Relaxed structures from a DFT study of As on Si's site at the Si core of the Frank partial of vacancy type in SiC (P63mc)

They can include metastable forms and reference structures, such as a clean host or a free molecule. Learned potentials proposed many of the starting structures, and made any amorphous part.

The defect in the perfect supercell (AsC384Si383, charge +1), relaxed in r2SCAN:
768
Lattice="15.992 -20.1532 0 15.992 20.1532 0 0 0 12.3107" pbc="T T T"
C 15.992 -18.262 0.001
C 17.769 -15.739 0
Si 15.992 -15.112 0
C 10.661 -13.227 0
C 15.992 -13.227 0
C 21.323 -13.227 0
Si 14.215 -12.595 0
Si 19.547 -12.595 0
C 8.884 -10.702 0
C 14.215 -10.702 0
C 19.546 -10.702 0
Si 10.662 -10.078 0
Si 15.992 -10.077 0
Si 21.323 -10.078 0
C 10.661 -8.189 0
C 15.992 -8.189 0
C 21.323 -8.189 0
Si 7.11 -7.56 0
Si 12.439 -7.558 0
Si 17.769 -7.558 0
Si 23.099 -7.559 0
C 7.109 -5.664 0
C 12.438 -5.664 0
C 17.769 -5.664 0
C 23.1 -5.664 0
Si 10.663 -5.04 0
Si 15.992 -5.04 0
Si 21.322 -5.04 0
Si 26.649 -5.041 0
C 5.335 -3.153 0.001
C 10.662 -3.151 0
C 15.992 -3.151 0
C 21.323 -3.151 0
C 26.653 -3.151 0
Si 8.888 -2.519 0
Si 14.216 -2.52 0
Si 19.545 -2.52 0
Si 24.872 -2.52 0
C 3.555 -0.624 -0.001
C 8.885 -0.625 0
C 14.215 -0.625 0
C 19.546 -0.626 0
C 24.876 -0.625 0
C 30.205 -0.624 0
Si 5.34 0.003 -0.001
Si 10.664 -0.001 0
Si 15.993 -0.002 0
Si 21.322 -0.001 0
Si 26.649 0.001 -0.001
C 5.331 1.888 0
C 10.662 1.887 0
C 15.992 1.887 0
C 21.323 1.887 0
C 26.653 1.888 0
Si 7.111 2.521 0
Si 12.44 2.518 0
Si 17.769 2.517 0
Si 23.098 2.519 0
Si 28.426 2.522 -0.001
C 7.108 4.413 0
C 12.438 4.413 0
C 17.769 4.413 0
C 23.099 4.413 0
C 28.43 4.414 0
Si 5.332 5.039 0
Si 10.662 5.037 0
Si 15.992 5.035 0
Si 21.322 5.036 0
Si 26.651 5.039 0
C 10.662 6.926 0
C 15.992 6.925 0
C 21.323 6.926 0
Si 8.885 7.557 0
Si 14.215 7.554 0
Si 19.546 7.554 0
Si 24.876 7.557 0
C 8.885 9.451 0
C 14.215 9.451 0
C 19.546 9.451 0
Si 10.661 10.074 0
Si 15.992 10.07 0
Si 21.324 10.072 0
C 10.661 11.964 0
C 15.992 11.963 -0.001
C 21.323 11.963 0
Si 12.436 12.591 0
C 12.438 14.489 0
C 17.77 14.487 -0.001
Si 15.099 -17.628 1.539
C 15.103 -15.739 1.539
Si 13.325 -15.113 1.539
Si 18.658 -15.113 1.539
C 13.327 -13.227 1.539
C 18.658 -13.227 1.539
Si 11.549 -12.595 1.539
Si 16.881 -12.594 1.539
C 11.55 -10.702 1.539
C 16.881 -10.702 1.539
C 22.211 -10.702 1.539
Si 7.997 -10.079 1.539
Si 13.327 -10.077 1.539
Si 18.658 -10.077 1.539
C 7.996 -8.19 1.539
C 13.327 -8.189 1.539
C 18.657 -8.189 1.539
C 23.988 -8.189 1.539
Si 9.775 -7.559 1.539
Si 15.104 -7.558 1.539
Si 20.434 -7.558 1.539
Si 25.763 -7.559 1.539
C 9.773 -5.664 1.539
C 15.104 -5.664 1.539
C 20.434 -5.664 1.539
C 25.765 -5.664 1.539
Si 7.999 -5.041 1.539
Si 13.327 -5.04 1.539
Si 18.657 -5.04 1.539
Si 23.986 -5.04 1.539
C 2.704 -3.168 1.539
C 7.997 -3.151 1.539
C 13.327 -3.151 1.539
C 18.657 -3.151 1.539
C 23.988 -3.151 1.539
C 29.317 -3.151 1.539
Si 6.227 -2.518 1.539
Si 11.552 -2.52 1.539
Si 16.88 -2.52 1.539
Si 22.209 -2.52 1.539
Si 27.532 -2.518 1.539
C 0.888 -0.585 1.539
C 6.22 -0.625 1.539
C 11.55 -0.625 1.539
C 16.881 -0.626 1.539
C 22.211 -0.625 1.539
C 27.541 -0.625 1.539
Si 2.693 0.017 1.539
Si 8.001 0 1.539
Si 13.328 -0.002 1.539
Si 18.657 -0.002 1.539
Si 23.985 -0.001 1.539
Si 29.311 0.006 1.539
C 2.665 1.891 1.539
C 7.997 1.888 1.539
C 13.327 1.887 1.539
C 18.657 1.887 1.539
C 23.988 1.887 1.539
C 29.318 1.889 1.539
Si 4.448 2.524 1.539
Si 9.775 2.519 1.539
Si 15.104 2.517 1.539
Si 20.433 2.518 1.539
Si 25.762 2.52 1.539
C 4.442 4.414 1.539
C 9.773 4.413 1.539
C 15.104 4.413 1.539
C 20.434 4.413 1.539
C 25.765 4.413 1.539
Si 7.997 5.038 1.539
Si 13.327 5.036 1.539
Si 18.657 5.035 1.539
Si 23.987 5.037 1.539
C 7.996 6.926 1.539
C 13.327 6.925 1.539
C 18.657 6.925 1.539
C 23.988 6.926 1.539
Si 6.22 7.558 1.539
Si 11.55 7.555 1.539
Si 16.881 7.554 1.539
Si 22.211 7.555 1.539
C 11.55 9.451 1.539
C 16.881 9.451 1.539
C 22.211 9.451 1.539
Si 7.996 10.075 1.539
Si 13.325 10.071 1.539
Si 18.658 10.07 1.539
C 13.326 11.963 1.539
C 18.658 11.963 1.539
Si 15.101 12.584 1.539
Si 20.439 12.587 1.539
C 15.102 14.487 1.539
C 20.439 14.488 1.539
Si 13.32 15.108 1.539
Si 18.665 15.078 1.539
As 16.88 17.631 1.539
Si 15.977 -20.136 3.102
C 15.992 -18.262 3.078
Si 17.771 -17.628 3.081
C 17.769 -15.739 3.078
Si 15.992 -15.112 3.078
C 10.661 -13.227 3.078
C 15.992 -13.227 3.078
C 21.323 -13.227 3.078
Si 14.215 -12.595 3.078
Si 19.547 -12.595 3.078
C 8.884 -10.702 3.078
C 14.215 -10.702 3.078
C 19.546 -10.702 3.078
Si 10.662 -10.078 3.078
Si 15.992 -10.077 3.078
Si 21.323 -10.078 3.078
C 10.661 -8.189 3.078
C 15.992 -8.189 3.078
C 21.323 -8.189 3.078
Si 7.11 -7.56 3.078
Si 12.439 -7.558 3.078
Si 17.769 -7.558 3.078
Si 23.099 -7.559 3.078
C 7.109 -5.664 3.078
C 12.438 -5.664 3.078
C 17.769 -5.664 3.078
C 23.1 -5.664 3.078
Si 5.336 -5.044 3.081
Si 10.663 -5.04 3.078
Si 15.992 -5.04 3.078
Si 21.321 -5.04 3.078
Si 26.649 -5.041 3.078
C 5.335 -3.153 3.077
C 10.662 -3.151 3.078
C 15.992 -3.151 3.078
C 21.323 -3.151 3.078
C 26.653 -3.151 3.078
Si 3.576 -2.513 3.1
Si 8.888 -2.519 3.078
Si 14.216 -2.52 3.078
Si 19.545 -2.52 3.078
Si 24.872 -2.52 3.078
C 3.555 -0.624 3.079
C 8.885 -0.625 3.078
C 14.215 -0.625 3.078
C 19.546 -0.626 3.078
C 24.876 -0.625 3.078
C 30.205 -0.624 3.078
Si 5.34 0.003 3.079
Si 10.664 -0.001 3.078
Si 15.993 -0.002 3.078
Si 21.322 -0.001 3.078
Si 26.649 0.001 3.078
C 5.331 1.888 3.078
C 10.662 1.887 3.078
C 15.992 1.887 3.078
C 21.323 1.887 3.078
C 26.653 1.888 3.078
Si 7.111 2.521 3.078
Si 12.44 2.518 3.078
Si 17.769 2.517 3.078
Si 23.098 2.519 3.078
Si 28.427 2.522 3.079
C 7.108 4.413 3.078
C 12.438 4.413 3.078
C 17.769 4.413 3.078
C 23.099 4.413 3.078
C 28.43 4.414 3.078
Si 5.332 5.04 3.078
Si 10.662 5.037 3.078
Si 15.992 5.035 3.078
Si 21.322 5.036 3.078
Si 26.651 5.039 3.078
C 10.662 6.926 3.078
C 15.992 6.925 3.078
C 21.323 6.926 3.078
Si 8.885 7.557 3.078
Si 14.215 7.554 3.078
Si 19.546 7.554 3.078
Si 24.876 7.557 3.078
C 8.885 9.451 3.078
C 14.215 9.451 3.078
C 19.546 9.451 3.078
Si 10.661 10.074 3.078
Si 15.992 10.07 3.078
Si 21.324 10.072 3.078
C 10.661 11.964 3.078
C 15.992 11.963 3.078
C 21.324 11.963 3.078
Si 12.436 12.591 3.078
Si 17.77 12.584 3.079
C 12.438 14.489 3.078
C 17.77 14.487 3.079
Si 15.989 15.078 3.083
C 15.972 16.985 3.111
Si 14.183 17.64 3.084
Si 15.1 -17.628 4.62
C 15.103 -15.739 4.617
Si 13.325 -15.113 4.617
Si 18.659 -15.113 4.617
C 13.326 -13.227 4.617
C 18.658 -13.227 4.617
Si 11.549 -12.595 4.617
Si 16.881 -12.595 4.617
C 11.55 -10.702 4.617
C 16.881 -10.702 4.617
C 22.211 -10.702 4.617
Si 7.997 -10.079 4.617
Si 13.327 -10.077 4.617
Si 18.657 -10.077 4.617
C 7.996 -8.19 4.617
C 13.327 -8.189 4.617
C 18.657 -8.189 4.617
C 23.988 -8.189 4.617
Si 9.774 -7.559 4.617
Si 15.104 -7.558 4.617
Si 20.434 -7.558 4.617
Si 25.763 -7.559 4.617
C 9.773 -5.664 4.617
C 15.104 -5.664 4.617
C 20.434 -5.664 4.617
C 25.765 -5.664 4.617
Si 7.999 -5.041 4.617
Si 13.327 -5.04 4.617
Si 18.657 -5.04 4.617
Si 23.986 -5.04 4.617
C 2.666 -3.151 4.617
C 7.997 -3.151 4.617
C 13.327 -3.151 4.617
C 18.657 -3.151 4.617
C 23.988 -3.151 4.617
C 29.317 -3.153 4.62
Si 6.226 -2.519 4.62
Si 11.552 -2.52 4.617
Si 16.88 -2.52 4.617
Si 22.209 -2.52 4.617
Si 27.534 -2.519 4.619
C 0.889 -0.624 4.618
C 6.22 -0.625 4.617
C 11.55 -0.625 4.617
C 16.881 -0.626 4.617
C 22.211 -0.625 4.617
C 27.541 -0.625 4.617
Si 2.669 0.007 4.621
Si 8 0 4.617
Si 13.328 -0.002 4.617
Si 18.657 -0.002 4.617
Si 23.986 -0.001 4.617
Si 29.312 0.003 4.622
C 2.666 1.889 4.617
C 7.996 1.887 4.617
C 13.327 1.887 4.617
C 18.657 1.887 4.617
C 23.988 1.887 4.617
C 29.318 1.888 4.617
Si 4.445 2.522 4.618
Si 9.775 2.519 4.617
Si 15.104 2.517 4.617
Si 20.434 2.518 4.617
Si 25.762 2.52 4.617
C 4.442 4.414 4.617
C 9.773 4.413 4.617
C 15.104 4.413 4.617
C 20.434 4.413 4.617
C 25.764 4.413 4.617
Si 7.997 5.038 4.617
Si 13.327 5.036 4.617
Si 18.657 5.035 4.617
Si 23.987 5.037 4.617
C 7.996 6.926 4.617
C 13.327 6.925 4.617
C 18.657 6.925 4.617
C 23.988 6.926 4.617
Si 6.22 7.558 4.617
Si 11.55 7.555 4.617
Si 16.881 7.554 4.617
Si 22.211 7.555 4.617
C 11.55 9.451 4.617
C 16.881 9.451 4.617
C 22.211 9.451 4.617
Si 7.996 10.075 4.617
Si 13.326 10.072 4.617
Si 18.658 10.071 4.617
C 13.326 11.963 4.617
C 18.658 11.963 4.617
Si 15.101 12.587 4.619
Si 20.436 12.591 4.617
C 15.101 14.488 4.62
C 20.435 14.489 4.617
Si 13.321 15.109 4.618
Si 18.661 15.108 4.621
Si 16.891 17.641 4.644
Si 15.988 -20.149 6.161
C 15.992 -18.265 6.155
Si 17.769 -17.63 6.157
C 17.769 -15.739 6.155
Si 15.992 -15.113 6.156
C 10.661 -13.227 6.155
C 15.992 -13.227 6.155
C 21.323 -13.227 6.155
Si 14.215 -12.595 6.155
Si 19.547 -12.595 6.156
C 8.884 -10.702 6.155
C 14.215 -10.702 6.155
C 19.546 -10.702 6.155
Si 10.662 -10.078 6.155
Si 15.992 -10.077 6.155
Si 21.323 -10.077 6.155
C 10.661 -8.189 6.155
C 15.992 -8.189 6.155
C 21.323 -8.189 6.155
Si 7.109 -7.56 6.156
Si 12.439 -7.558 6.155
Si 17.769 -7.558 6.155
Si 23.099 -7.559 6.155
C 7.108 -5.664 6.155
C 12.438 -5.664 6.155
C 17.769 -5.664 6.155
C 23.099 -5.664 6.155
Si 5.334 -5.041 6.157
Si 10.663 -5.04 6.156
Si 15.992 -5.04 6.155
Si 21.322 -5.04 6.155
Si 26.65 -5.041 6.156
C 5.332 -3.151 6.155
C 10.662 -3.151 6.155
C 15.992 -3.151 6.155
C 21.323 -3.151 6.155
C 26.653 -3.152 6.156
Si 3.56 -2.518 6.16
Si 8.888 -2.519 6.156
Si 14.216 -2.52 6.155
Si 19.545 -2.52 6.155
Si 24.873 -2.52 6.156
C 3.554 -0.624 6.156
C 8.885 -0.625 6.156
C 14.215 -0.625 6.155
C 19.546 -0.626 6.155
C 24.876 -0.625 6.155
C 30.207 -0.625 6.156
Si 5.334 0.002 6.156
Si 10.664 -0.001 6.155
Si 15.993 -0.002 6.155
Si 21.322 -0.001 6.155
Si 26.649 0 6.156
C 5.331 1.888 6.156
C 10.662 1.887 6.155
C 15.992 1.887 6.155
C 21.322 1.887 6.155
C 26.653 1.888 6.155
Si 7.11 2.52 6.156
Si 12.44 2.518 6.155
Si 17.769 2.517 6.155
Si 23.098 2.519 6.155
Si 28.427 2.521 6.156
C 7.108 4.413 6.155
C 12.438 4.413 6.155
C 17.769 4.413 6.155
C 23.099 4.413 6.155
C 28.43 4.414 6.155
Si 5.332 5.039 6.156
Si 10.662 5.037 6.155
Si 15.992 5.035 6.155
Si 21.322 5.036 6.155
Si 26.652 5.038 6.155
C 10.662 6.926 6.155
C 15.992 6.925 6.155
C 21.323 6.926 6.155
Si 8.885 7.557 6.155
Si 14.215 7.555 6.155
Si 19.546 7.555 6.156
Si 24.876 7.557 6.155
C 8.885 9.451 6.155
C 14.215 9.451 6.155
C 19.546 9.451 6.156
Si 10.661 10.074 6.156
Si 15.992 10.071 6.156
Si 21.323 10.073 6.156
C 10.661 11.964 6.155
C 15.992 11.963 6.156
C 21.323 11.964 6.156
Si 12.436 12.592 6.156
Si 17.769 12.591 6.156
C 12.438 14.489 6.156
C 17.769 14.489 6.156
Si 15.993 15.108 6.159
C 15.989 17 6.157
Si 14.211 17.636 6.159
Si 15.101 -17.631 7.694
C 15.103 -15.739 7.694
Si 13.325 -15.114 7.694
Si 18.659 -15.113 7.694
C 13.326 -13.227 7.694
C 18.658 -13.227 7.694
Si 11.549 -12.596 7.694
Si 16.881 -12.595 7.694
C 11.55 -10.702 7.694
C 16.881 -10.702 7.694
C 22.211 -10.702 7.694
Si 7.997 -10.079 7.694
Si 13.327 -10.077 7.694
Si 18.657 -10.077 7.694
C 7.996 -8.189 7.694
C 13.327 -8.189 7.694
C 18.657 -8.189 7.694
C 23.988 -8.189 7.694
Si 9.774 -7.559 7.694
Si 15.104 -7.558 7.694
Si 20.434 -7.558 7.694
Si 25.763 -7.559 7.694
C 9.773 -5.664 7.694
C 15.104 -5.664 7.694
C 20.434 -5.664 7.694
C 25.765 -5.664 7.694
Si 7.999 -5.04 7.694
Si 13.327 -5.04 7.694
Si 18.657 -5.04 7.694
Si 23.986 -5.04 7.694
C 2.665 -3.151 7.695
C 7.997 -3.151 7.694
C 13.327 -3.151 7.694
C 18.657 -3.151 7.694
C 23.988 -3.151 7.694
C 29.318 -3.152 7.694
Si 6.224 -2.519 7.694
Si 11.552 -2.52 7.694
Si 16.88 -2.52 7.694
Si 22.209 -2.52 7.694
Si 27.538 -2.519 7.694
C 0.889 -0.625 7.694
C 6.22 -0.625 7.694
C 11.55 -0.625 7.694
C 16.881 -0.626 7.694
C 22.211 -0.625 7.694
C 27.541 -0.625 7.694
Si 2.667 0.003 7.694
Si 7.999 0 7.694
Si 13.328 -0.002 7.694
Si 18.657 -0.002 7.694
Si 23.986 -0.001 7.694
Si 29.314 0.002 7.694
C 2.666 1.888 7.694
C 7.996 1.887 7.694
C 13.327 1.887 7.694
C 18.657 1.887 7.694
C 23.988 1.887 7.694
C 29.318 1.888 7.694
Si 4.444 2.521 7.694
Si 9.775 2.519 7.694
Si 15.104 2.518 7.694
Si 20.434 2.518 7.694
Si 25.762 2.52 7.694
C 4.442 4.414 7.694
C 9.773 4.413 7.694
C 15.104 4.413 7.694
C 20.434 4.413 7.694
C 25.765 4.413 7.694
Si 7.997 5.038 7.694
Si 13.327 5.036 7.694
Si 18.657 5.035 7.694
Si 23.987 5.037 7.694
C 7.996 6.926 7.694
C 13.327 6.925 7.694
C 18.657 6.925 7.694
C 23.988 6.926 7.694
Si 6.22 7.558 7.694
Si 11.55 7.556 7.694
Si 16.881 7.554 7.694
Si 22.211 7.556 7.694
C 11.55 9.451 7.694
C 16.881 9.451 7.694
C 22.211 9.451 7.694
Si 7.996 10.075 7.694
Si 13.326 10.072 7.694
Si 18.658 10.072 7.694
C 13.326 11.963 7.694
C 18.658 11.964 7.694
Si 15.102 12.591 7.694
Si 20.436 12.593 7.694
C 15.103 14.489 7.694
C 20.435 14.49 7.694
Si 13.324 15.111 7.694
Si 18.66 15.111 7.694
Si 16.883 17.635 7.694
Si 15.988 -20.149 9.228
C 15.992 -18.265 9.233
Si 17.769 -17.63 9.232
C 17.769 -15.739 9.233
Si 15.992 -15.113 9.233
C 10.661 -13.227 9.233
C 15.992 -13.227 9.233
C 21.323 -13.227 9.233
Si 14.215 -12.595 9.233
Si 19.547 -12.595 9.233
C 8.884 -10.702 9.233
C 14.215 -10.702 9.233
C 19.546 -10.702 9.233
Si 10.662 -10.078 9.233
Si 15.992 -10.077 9.233
Si 21.323 -10.078 9.233
C 10.661 -8.189 9.233
C 15.992 -8.189 9.233
C 21.323 -8.189 9.233
Si 7.109 -7.56 9.233
Si 12.439 -7.558 9.233
Si 17.769 -7.558 9.233
Si 23.099 -7.559 9.233
C 7.108 -5.664 9.233
C 12.438 -5.664 9.233
C 17.769 -5.664 9.233
C 23.099 -5.664 9.233
Si 5.334 -5.041 9.232
Si 10.663 -5.04 9.233
Si 15.992 -5.04 9.233
Si 21.322 -5.04 9.233
Si 26.65 -5.041 9.233
C 5.332 -3.151 9.233
C 10.662 -3.151 9.233
C 15.992 -3.151 9.233
C 21.323 -3.151 9.233
C 26.652 -3.152 9.232
Si 3.56 -2.518 9.228
Si 8.888 -2.519 9.233
Si 14.216 -2.52 9.233
Si 19.545 -2.52 9.233
Si 24.873 -2.52 9.233
C 3.554 -0.624 9.233
C 8.885 -0.625 9.233
C 14.215 -0.625 9.233
C 19.546 -0.626 9.233
C 24.876 -0.625 9.233
C 30.207 -0.625 9.233
Si 5.334 0.002 9.232
Si 10.664 -0.001 9.233
Si 15.993 -0.002 9.233
Si 21.322 -0.001 9.233
Si 26.649 0 9.232
C 5.331 1.888 9.233
C 10.662 1.887 9.233
C 15.992 1.887 9.233
C 21.323 1.887 9.233
C 26.653 1.888 9.233
Si 7.11 2.52 9.233
Si 12.44 2.518 9.233
Si 17.769 2.517 9.233
Si 23.098 2.519 9.233
Si 28.427 2.521 9.232
C 7.108 4.413 9.233
C 12.438 4.413 9.233
C 17.769 4.413 9.233
C 23.099 4.413 9.233
C 28.43 4.414 9.233
Si 5.332 5.039 9.233
Si 10.662 5.037 9.233
Si 15.992 5.035 9.233
Si 21.322 5.036 9.233
Si 26.652 5.038 9.233
C 10.662 6.926 9.233
C 15.992 6.925 9.233
C 21.323 6.926 9.233
Si 8.885 7.557 9.233
Si 14.215 7.555 9.233
Si 19.546 7.555 9.233
Si 24.876 7.557 9.233
C 8.885 9.451 9.233
C 14.215 9.451 9.233
C 19.546 9.451 9.233
Si 10.661 10.074 9.233
Si 15.992 10.071 9.233
Si 21.323 10.073 9.233
C 10.661 11.964 9.233
C 15.992 11.963 9.233
C 21.323 11.964 9.233
Si 12.436 12.592 9.232
Si 17.769 12.591 9.232
C 12.438 14.489 9.233
C 17.769 14.489 9.233
Si 15.993 15.108 9.23
C 15.989 17 9.231
Si 14.211 17.636 9.23
Si 16.891 17.641 10.744
Si 15.1 -17.628 10.768
C 15.103 -15.739 10.772
Si 13.325 -15.113 10.772
Si 18.659 -15.113 10.771
C 13.326 -13.227 10.772
C 18.658 -13.227 10.772
Si 11.549 -12.595 10.772
Si 16.881 -12.595 10.772
C 11.55 -10.702 10.772
C 16.881 -10.702 10.772
C 22.211 -10.702 10.772
Si 7.997 -10.079 10.772
Si 13.327 -10.077 10.772
Si 18.657 -10.077 10.772
C 7.996 -8.19 10.772
C 13.327 -8.189 10.772
C 18.657 -8.189 10.772
C 23.988 -8.189 10.772
Si 9.774 -7.559 10.772
Si 15.104 -7.558 10.772
Si 20.434 -7.558 10.772
Si 25.763 -7.559 10.772
C 9.773 -5.664 10.772
C 15.104 -5.664 10.772
C 20.434 -5.664 10.772
C 25.765 -5.664 10.772
Si 7.999 -5.041 10.771
Si 13.327 -5.04 10.772
Si 18.657 -5.04 10.772
Si 23.986 -5.04 10.772
C 2.666 -3.151 10.771
C 7.997 -3.151 10.772
C 13.327 -3.151 10.772
C 18.657 -3.151 10.772
C 23.988 -3.151 10.772
C 29.317 -3.153 10.769
Si 6.226 -2.519 10.769
Si 11.552 -2.52 10.772
Si 16.88 -2.52 10.772
Si 22.209 -2.52 10.772
Si 27.534 -2.519 10.77
C 0.889 -0.624 10.771
C 6.22 -0.625 10.772
C 11.55 -0.625 10.772
C 16.881 -0.626 10.772
C 22.211 -0.625 10.772
C 27.541 -0.625 10.772
Si 2.669 0.006 10.768
Si 8 0 10.772
Si 13.328 -0.002 10.772
Si 18.657 -0.002 10.772
Si 23.986 -0.001 10.772
Si 29.312 0.003 10.767
C 2.666 1.889 10.772
C 7.996 1.887 10.772
C 13.327 1.887 10.772
C 18.657 1.887 10.772
C 23.988 1.887 10.772
C 29.318 1.888 10.772
Si 4.445 2.522 10.771
Si 9.775 2.519 10.772
Si 15.104 2.517 10.772
Si 20.434 2.518 10.772
Si 25.762 2.52 10.772
C 4.442 4.414 10.772
C 9.773 4.413 10.772
C 15.104 4.413 10.772
C 20.434 4.413 10.772
C 25.765 4.413 10.772
Si 7.997 5.038 10.772
Si 13.327 5.036 10.772
Si 18.657 5.035 10.772
Si 23.987 5.037 10.772
C 7.996 6.926 10.772
C 13.327 6.925 10.772
C 18.657 6.925 10.772
C 23.988 6.926 10.772
Si 6.22 7.558 10.772
Si 11.55 7.555 10.772
Si 16.881 7.554 10.772
Si 22.211 7.555 10.772
C 11.55 9.451 10.772
C 16.881 9.451 10.772
C 22.211 9.451 10.772
Si 7.996 10.075 10.772
Si 13.326 10.072 10.772
Si 18.658 10.071 10.771
C 13.326 11.963 10.772
C 18.658 11.963 10.771
Si 15.101 12.587 10.769
Si 20.436 12.591 10.771
C 15.101 14.488 10.768
C 20.435 14.489 10.772
Si 13.321 15.109 10.77
Si 18.661 15.108 10.768
Si 15.977 -20.136 12.287
Si 17.771 -17.628 12.308
Si 5.336 -5.044 12.308
Si 3.576 -2.513 12.289
Si 17.77 12.584 12.309
Si 15.989 15.078 12.305
C 15.972 16.986 12.278
Si 14.183 17.641 12.305
